| crystal | case | theory | remark | N 1s XPS peak position on a binding-energy scale zeroed at the adsorbate-free surface's vacuum level and calibrated with one measured line [eV] | ΔEB(N 1s) relative to the substrate line [eV] | N 1s XPS shift due to initial-state effects, measured from the substrate's own peak [eV] | N 1s XPS shift due to final-state effects, measured from the substrate's own peak [eV] |
|---|---|---|---|---|---|---|---|
| NH2- and NH-covered beta-phase Si3N4(0001) (6.0 and 6.0 per nm², respectively) | surface N atom (bonded to 3 H and Si; donating an H bond to N, donating 2 H bonds to O; level with the adsorbate-free surface's top heavy atom) beside reacted acetylacetone (enol) (split into C5H7O2 (with no bond to the surface) and H (on N)), coverage 0.67 per nm² | r2SCAN ΔSCF on r2SCAN+rVV10 geometries | its lab check passed, but had no case like this; other products may be lower | 403.69 | 3.27 | 2.27 | 1.00 |